| Formula | Symmetry | System | Functional | Remark | Result |
|---|---|---|---|---|---|
| gaseous AlMe3(NMe3) | - | name: trimethyl(trimethylamine)aluminium | G0W0@ωB97X-D3(BJ)//ωB97X-D3(BJ) | not checked against measurements | ionisation energy of occupied level 2, counted from the highest, degenerate levels grouped 10.6 eV; ionisation energy of occupied level 3, counted from the highest, degenerate levels grouped 12.7 eV; ionisation energy of occupied level 4, counted from the highest, degenerate levels grouped 13.1 eV; ionisation energy of occupied level 5, counted from the highest, degenerate levels grouped 13.9 eV; ionisation energy of occupied level 6, counted from the highest, degenerate levels grouped 14.2 eV; ionisation energy of occupied level 7, counted from the highest, degenerate levels grouped 15.1 eV |
| Si | - | Li in an interstitial position next to Zn at a substitutional site, charge 0, spin 1/2, about C1 symmetry, nucleus: Si with 3 Si at 2.33 to 2.37 Å, 1 Zn at 2.50 Å and 1 Li at 2.68 Å, with the most spin | HSE | probably depends on the cell's size | Voronoi atomic spin population ρ 0.192 electrons; local s-channel spin population (PAW-sphere projection) 0.010 electrons; p-orbital spin population in the atom's PAW sphere 0.081 electrons; integrated d spin density inside the atomic PAW sphere 0.001 electrons |
| amorphous In-Ga-Zn oxide (In:Ga:Zn = 2:3:1) | - | O atom (bonded to 2 In and 2 Zn; 3.60 Å from the defect) at an O vacancy (charge 0; the missing O was bonded to 1 In, 1 Ga and 2 Zn; nearest metals Ga at 1.3 Å, Zn at 1.8 Å, Zn at 1.9 Å, In at 2.4 Å and In at 3.3 Å) | r²SCAN | not checked against measurements; a learned potential made the glass; with the core hole its sign may differ | O 1s binding energy shift in the initial-state approximation, relative to the O mean in the pristine film -0.32 eV; initial-state chemical shift of the O 1s XPS binding energy from the same atom's defect-free value 0.03 eV |
| one C atom on free-standing graphene with a single C vacancy | - | - | HSE06-D3(BJ) on r²SCAN+rVV10 geometries | barely checked against measurements | ΔE vs a pristine-sheet adatom (deepest site) -15.10 eV |
| diffusion of the Ir self-interstitial along the coincidence interface of IrAl(110) with Ta-terminated WC-type TaN(0001) | - | periodic interface cell with 9:16 surface cells, 5.9° between the lattices, TaN strain -0.4% × -4.2% | r²SCAN | this method missed its lab check; an idealized interface; a path might leave an antisite behind; may depend on the cell's width | migration barrier in the easiest direction minus the bulk's, plus the segregation energy -2.33 eV |
| amorphous In-Zn oxide (In:Zn = 2:1) | - | O atom (bonded to 3 In; 2.78 Å from the defect) at an O vacancy holding one H (charge +1; as H on metal; the missing O was bonded to 3 In and 1 Zn; nearest metals In at 1.9 Å, In at 2.3 Å, In at 2.3 Å, Zn at 2.7 Å and In at 3.3 Å) | r²SCAN | not checked against measurements; a learned potential made the glass; without the cell's charged background, about 0.2 eV higher per unit of positive charge; with the core hole its sign may differ | O 1s binding energy shift in the initial-state approximation, relative to the O mean in the pristine film -0.13 eV; initial-state chemical shift of the O 1s XPS binding energy from the same atom's defect-free value -0.03 eV |
| wurtzite AlN | P63mc | interstitial Ni, charge +1, 1 unpaired electron | HSE | - | Ni-N bond length (2 nearest N atoms) 1.98 Å; Ni–N bond-stretching force constant (2 nearest N neighbours) 8.1 eV/Å²; Ni–N distance (3rd nearest N atom) 2.00 Å; k_stretch(Ni–N) for the 3rd nearest N 8.3 eV/Å²; Ni-Al bond length (2 nearest Al atoms) 2.25 Å; Ni–Al bond-stretching force constant (2 nearest Al neighbours) 7.9 eV/Å² |
| monoclinic Ga2O3 | - | Zn incorporated on the Ga sublattice next to C incorporated on the O sublattice, charge 0, spin 1/2, on the Ga site with 4 O at a mean 1.84 Å and the O site with 3 Ga at a mean 1.87 Å, about C1 symmetry, nucleus: Ga with 4 O at 1.81 to 2.00 Å, 2.85 Å from the atom with the most spin | PBEsol on HSE06 geometries | - | nuclear quadrupole coupling constant (NQCC) of gallium-69 43.6 MHz; Voronoi atomic spin population ρ 0.004 electrons |
| bare Pt(111) | - | O atom (in C4H10AlO; bonded to C and Al, and to Pt of the surface) of the adsorbed product of the step AlMe2(OiPr) → AlMe(OiPr)* + Me*, coverage 0.94 per nm² | PBEsol ΔSCF on r²SCAN+rVV10 geometries | its lab check passed, but had no case like this; the program warned about the relaxation's electronic state; the product may have lower forms | O 1s BE (vs. EF, one-point calibration to experiment) 530.69 eV |
| indium zinc oxide (amorphous, 1 In per 2 Zn) | - | O atom (bonded to 1 In and 3 Zn; 2.92 Å from the defect) at interstitial H (charge -1; as a hydroxyl; nearest metals Zn at 2.2 Å, In at 2.5 Å, Zn at 2.5 Å, Zn at 2.6 Å and Zn at 2.7 Å) | r²SCAN | such values missed their lab check; a learned potential made the glass; it may ionize in a larger cell; metals trap two of the electrons, and in HSE06 such forms are almost never as stable as charge +1; includes a lasting rearrangement of the glass | ¹⁷O QCC (C_Q) -1.54 MHz; asymmetry parameter of the nuclear quadrupole interaction 0.75 |
| 4H-SiC | - | vanadium incorporated on the Si sublattice next to Cl incorporated on the C sublattice, energetically preferred configuration in each charge state | HSE | not checked against measurements | charge-state +3 relaxation volume, Fermi level pinned to the valence band edge 12.4 Å3; trace of the relaxation volume tensor for q = +3, EF at the CBM 13.5 Å3; rate of change of the formation energy with equibiaxial tensile strain in (001), charge +3, Fermi level at the top of the valence band -541 meV/%; strain derivative of the defect formation energy for uniaxial stress along [100] (tensile strain positive), charge state +3, EF at the VBM, minimum over defect orientations -216 meV/%; maximum strain derivative of the defect formation energy over orientations, uniaxial tension along [100], charge state +3, Fermi level at the VBM -211 meV/% |
| reaction IrCp(CO)2* + O* → Ir(cyclo[CCHCHCHCH])(CO)2* + OH* on Ir(100) | - | - | RPBE//rev-vdW-DF2 | an adsorbate's ring lies on the surface, and has nearly left its metal | activation barrier with respect to the separately adsorbed reactants 1.54 eV |
| α-quartz SiO2 | P3221 | Hf on Si's site next to interstitial F, net spin 1 μB at charge 0 and 0 μB at charge -1, in a metastable form at charge 0 | r²SCAN | such values missed their lab check | effective vibrational energy ħΩ of the charge 0 state along the 0/-1 configuration coordinate 31 meV; ΔE_rel at q = -1, initial geometry q = 0 1.96 eV; dimensionless Huang–Rhys coupling constant S for the defect relaxing in charge state -1 from its charge 0 geometry 57; effective vibrational energy ħΩ of the charge -1 state along the 0/-1 configuration coordinate 30 meV; emission linewidth at 0 K for electron capture by the 0 charge state 0.79 eV |
| B-Nb2O5 | C2/c | Pt on Nb's site | DD-RSH-CAM | spin-orbit coupling matters here, and is left out; less sure for a partly filled d or f shell; a lower state may be missing; a charge may not be stable | (-/2-) CTL above the VBM 3.81 eV; (-/2-) CTL below the CBM 1.01 eV; (2-/3-) CTL above the VBM 4.00 eV; (2-/3-) CTL below the CBM 0.82 eV |
| hydroxylated α-Al2O3(1-102) substrate with 4.1 × 10¹⁴ terminal and 4.1 × 10¹⁴ bridging OH groups per cm² | - | C atom (in C5H7O2; bonded to O and 2 C; one of 2 alike) of reacted acetylacetone (enol) (split into C5H7O2 (on Al) and H (on O)), adsorbed at a surface density of 0.82 × 10¹⁴ per cm² | PBEsol ΔSCF on r²SCAN+rVV10 geometries | not checked against measurements; other products may be lower | ΔBE of C 1s with respect to C bonded to O and 2 C in isolated acetylacetone (C-O 1.25 Å, C-C 1.43 to 1.50 Å) -0.68 eV |
| layer-ordered lanthanum-substituted HfO2 in the polar oIII phase (Pca2_1, 12.5 cat.% dopant filling consecutive cation planes in turn normal to a, compensated by V_O on 3.12% of the O sublattice) | - | mechanically free, Hf28La4O62 cell, lowest of the unconstrained pathways found for reversing the polarization of 32 formula units | HSE06 on r²SCAN+rVV10 geometries | not checked against measurements | energy barrier for polarization reversal 49.8 meV per formula unit |